Simulation summary

We ran r2SCAN+rVV10 on a V monomer on Ta(110) and found that its shortest interatomic distance to Ta at the equilibrium adsorption site (lowest in energy) is 2.57 Å, its vertical adatom height in the most favourable adsorption site, referenced to the clean surface's outermost atom is 1.90 Å, its Bader charge q in the most favorable site is 0.12 e and its size of the adatom's Hirshfeld spin moment at its lowest-energy binding site is 2.67 Bohr magnetons.
When a single Ti adatom on Au(111) with both in-plane lattice constants reduced by 3% is calculated with r2SCAN+rVV10 (remark: not checked against measurements; the adatom is metastable, as it's lower once it enters or rearranges the surface), the ΔE$_{hop}$, easy direction is 0.064 eV.
We ran LDA on r2SCAN+rVV10 geometries on a free-standing Hf$_{0.5}$Zr$_{0.5}$O$_2$ slab (parent phase: polar orthorhombic Pca21, orientation: (001), cation layers: 6) (polar axis c, Hf and Zr in alternate planes, 1×2 cell, with 2 × (OH⁻ added on the positive face and H⁺ added on the negative face), doped with 1 Ta for Hf and 1 N for O per 53 Å² cell, dopants in the outermost cation layer at the polarization's negative face) (remark: not checked against measurements) and found that its solution energy, taking up monoclinic TaON and giving off monoclinic HfO$_2$ is -0.401 eV per Ta.
We ran HSE06 on a pair made of an O-site vacancy and a La-for-Zr substitution in zircon (ZrSiO$_4$) (charge -2, spin 1/2, about Cs symmetry, nucleus: O with 1 Si at 1.69 Å and 2 Zr at 2.11 to 2.32 Å, 2.32 Å from the atom with the most spin) and found that its net p-electron spin within the atom's projector augmented-wave sphere is -0.005 electrons.
We ran r2SCAN with a full core hole on an O atom (neighbours Ga at 1.81 Å (which has 4 O), Ga at 1.83 Å (4 O), Zn at 2.04 Å (4 O); 2.28 Å from the defect) at an O vacancy (charge +2; the missing O was bonded to 1 Ga and 3 Zn; nearest metals Zn at 2.0 Å, Zn at 2.3 Å, Zn at 2.5 Å, Ga at 3.2 Å and Ga at 3.2 Å) in amorphous gallium zinc oxide with an atomic Ga:Zn ratio of 1:1 (1 eV broadening, energy scale calibrated to ZnO's measured peak) (remark: such values missed their lab check; a learned potential made the glass; includes a lasting rearrangement of the glass) and found that its energy of the 5th of 5 peaks in the oxygen K-edge X-ray absorption spectrum is 545.1 eV.
When a Sc-for-Al substitution in Al2 Cu1 (I4/mcm, no. 140) (rich limits set by the pure elements or spontaneous vacancies, ignoring other compounds) is calculated with r2SCAN (remark: not checked against measurements), the heat of solution of bulk scandium at the Cu-rich limit is -1.08 eV and the heat of solution of bulk scandium at the Al-rich limit is -0.84 eV.
When the recoil ejection of Ru from the surface of initially bare Ru(0001), then modified (added O: 1.3 per nm²) (kick along the outward normal to the Ru atom, which has 9 Ru-Ru and 1 Ru-O bonds to the surface and lies 1.09 Å below the highest atom, 0.76 nm² cell at 0 K, one trajectory after a recoil of 9.393 eV) is calculated with r2SCAN molecular dynamics, the m(Ru) within the atomic spheres at t = 131.2 fs is 3.15 Bohr magnetons, the m(Ru) within the atomic spheres at t = 167.2 fs is 3.25 Bohr magnetons and the m(Ru) within the atomic spheres at t = 209.2 fs is 3.30 Bohr magnetons.
When H$_2$O on Al-terminated NiAl(100) is calculated with r2SCAN+rVV10//rev-vdW-DF2 (remark: the same calculation in rev-vdW-DF2 missed its lab check), the adsorption energy, with more negative values meaning stronger binding is -1.01 eV.
We ran PBEsol at r2SCAN's lattice on S on C's site next to Si on C's site in 4H-SiC (P63mc) (4H polytype, charge +2, C1 symmetry, local vibrational mode: the 3rd highest of 3, mainly a stretch of Si-Si, in a phonon gap) (remark: its lab check passed, but had no case like this) and found that its ν$_{harm}$ is 631 1/cm.
When gaseous ZrOF2 (name: difluorooxozirconium) is calculated with binary-encounter-Bethe (BEB) theory on Hartree-Fock orbitals with an ωB97M-V threshold (remark: not checked against measurements), the Maxwellian electron-impact ionization rate coefficient at T$_e$ = 2 eV is 6.1e-17 m³/s, the Maxwellian electron-impact ionization rate coefficient at T$_e$ = 3 eV is 6.7e-16 m³/s and the Maxwellian electron-impact ionization rate coefficient at T$_e$ = 5 eV is 5.6e-15 m³/s.
When polar orthorhombic ZrO$_2$ (space group 29) with cation-site In at 6.25% and compensating O vacancies on 1.56% of the O sublattice ((001) film at -2% biaxial strain, one quasi-random Zr30In2O63 cell, uniform polarization reversal with oxygen crossing the cation planes, through Pbcm) is calculated with r2SCAN (remark: the same calculation in r2SCAN+rVV10 missed its lab check; real films switch at far lower fields), the intrinsic coercive field from the maximum slope of the switching path, forward is 17.8 MV/cm and the E$_c$,int from the path's maximum slope, backward direction is 16.7 MV/cm.
When Ga on the Sb site in Ga1 Sb1 (in its lowest form at each charge) is calculated with HSE06 (remark: not checked against measurements), the defect relaxation volume in charge state -2 at E$_F$ = E$_{VBM}$ is -7.2 Å^3, the trace of the relaxation volume tensor for q = -2, E$_F$ at the CBM is -56.2 Å^3, the strain derivative of the defect formation energy, dE_f/dε, for biaxial tension in the (001) plane, q = -2, E$_F$ at the VBM is 28 meV/% and the rate of change of formation energy with axial tensile strain, stress applied along [110] only, charge -2, electron chemical potential at the valence band maximum is 13 meV/%.